First-principles data

| compound | space group | theory | remark | result |
|---|---|---|---|---|
| Mg₂TaWO₆ | R3 | r²SCAN+U | - | ⟨μ_spin(W)⟩ including induced moments 3 Bohr magnetons |
| Tl2MnSnF6 | R-3 | r²SCAN+U | - | ⟨μ_spin(Mn)⟩ including induced moments 5 Bohr magnetons |
| La₄ZrSn₃ | I4/mcm | r²SCAN | - | ⟨μ_spin(Zr)⟩ including induced moments 2.32 Bohr magnetons |
| NaAg2AcF8 | I422 | r²SCAN | - | ⟨μ_spin(Ag)⟩ including induced moments 1 Bohr magnetons |
| BaCoRuO₆ | P312 | r²SCAN+U | - | ⟨μ_spin(Ru)⟩ including induced moments 1 Bohr magnetons |
| Sr₃Mn₂O₆ | I4/mmm | r²SCAN | - | ⟨μ_spin(Mn)⟩ including induced moments 3.77 Bohr magnetons |
| VTe | P4/nmm | r²SCAN | - | ⟨μ_spin(V)⟩ including induced moments 1.81 Bohr magnetons |
| CuReCl₆ | C2/m | r²SCAN | - | ⟨μ_spin(Cu)⟩ including induced moments 0.70 Bohr magnetons; ⟨μ_spin(Re)⟩ including induced moments 2.69 Bohr magnetons |
| TaVMoFe | F4̄3m | r²SCAN | - | ⟨μ_spin(V)⟩ including induced moments 0.70 Bohr magnetons; ⟨μ_spin(Fe)⟩ including induced moments 1.4 Bohr magnetons |
| KEuPO₄ | Pnma | r²SCAN+U | - | ⟨μ_spin(Eu)⟩ including induced moments 6.99 Bohr magnetons |
| Fe₂VS₃ | P2₁/m | r²SCAN | - | ⟨μ_spin(V)⟩ including induced moments 1.82 Bohr magnetons |
| V₂PtGa | P4/mmm | r²SCAN | With all its spins parallel, the crystal lies 114 meV per spin above this order in r2SCAN, which is far less than in the model. So its spins don't follow the model, and none of these values can be relied on | ⟨μ_spin(V)⟩ including induced moments 1.73 Bohr magnetons |